DFT (PBEsol) gives Al3NP2 (P63mc, #186) a heat of formation of -0.6 eV atom⁻¹.
DFT-LDA predicts that IrSr2 (Fm-3m, #225) has a heat of formation of -0.1 eV atom⁻¹.
DFT-LDA predicts that BaGaZn3 (I4mm, #107) (remark: doubtful: it includes the strain energy of another functional's geometry) has a heat of formation of -0.2 eV atom⁻¹.
r²SCAN+rVV10 predicts that NbPt3S8 (P-3m1) has a heat of formation of -0.6 eV atom⁻¹.